{"compound": "orthorhombic silver selenate", "space_group": "Fddd, #70", "system": "(0 0 1) face, 12.5 Å film", "method": "HISS", "E_vac − E_VBM [eV]": 8.08}
{"compound": "In3S4", "space_group": "I41/amd", "system": "Pt substituting for In (4-fold site), 1 in 12", "method": "GGA-PBEsol", "substitution energy E_sub [eV]": -0.10}
{"compound": "tetragonal CaRu2C2", "space_group": "I4/mmm, #139", "system": "(1 0 0) face, 3.8 Å film", "method": "PET-OMat-S (machine-learned potential)", "specific surface energy [J/m2]": 1.33}
{"compound": "hexagonal Mg3RuPd2Sn3", "space_group": "P-62m, #189", "system": "(10-10) face, 19.7 Å film", "method": "GGA-PBEsol", "theoretical E_gap [eV]": 0.00}
{"compound": "Fe5Ni6Ga", "space_group": "C2/m", "method": "PET-OMat-S (machine-learned potential)", "V/N [Å³/atom]": 11.4}
{"compound": "trigonal ordered Hf0.5Ti1.5BiP", "space_group": "P3m1, #156", "system": "(11-20) face, 9.2 Å film", "method": "GGA-PBEsol", "density of states within about 0.2 eV of the Fermi energy [states/eV per atom]": 0.658}
{"compound": "TiWSi", "space_group": "Pnma", "method": "HSE", "remark": "doubtful: it includes the strain energy of another functional's geometry", "E_form [eV/atom]": -0.61}
{"compound": "MoReS3Te", "space_group": "Pm", "system": "sheet, 5 layers", "method": "vdW-DF2", "remark": "doubtful: the cells may differ in a second way, such as a distortion that only some of them made, so their differences needn't come from the stated change", "density of states within about 0.2 eV of the Fermi energy [states/eV per atom]": 0.656}